Computed values

## trigonal CsTaWN4 (space group P-3)
r²SCAN+rVV10 results
K0: 37 GPa

## trigonal CsSc2SnTe2 (space group P-3m1)
DFT-r2SCAN results
K0: 37 GPa

## hexagonal CoRu7 (space group P-6m2)
DFT-r2SCAN results
K0: 313 GPa

## wurtzite indium(III) nitride
DFT-r2SCAN results
K0: 140 GPa
lab value: bulk modulus 139 GPa (wurtzite, X-ray)

## trigonal CsNb12C8Se8 (space group P-3m1)
DFT-r2SCAN results
K0: 59 GPa

## hexagonal molybdenum monosulfide (MoS) (space group P63/m)
r²SCAN+D4 results
K0: 39 GPa

## K2CeO3 (space group C2/m)
DFT-r2SCAN results
K0: 66 GPa

## tetragonal SrV11As8O35 (space group P4)
r²SCAN+U results
K0: 35 GPa